DFT results

r2SCAN predicts that Sc2CF (I4_1/amd) (face: (1 0 0)) has a surface energy γ of the (100) face with its energetically favored termination of 1.05 J/m2 and an electron work function ϕ of the (100) facet in its energetically favoured termination of 2.55 eV.

r2SCAN predicts that MgLa7 (Fm-3m) (face: (1 0 0)) has a surface energy γ of the (100) face with its energetically favored termination of 0.72 J/m2 and an electron work function ϕ of the (100) facet in its energetically favoured termination of 2.82 eV.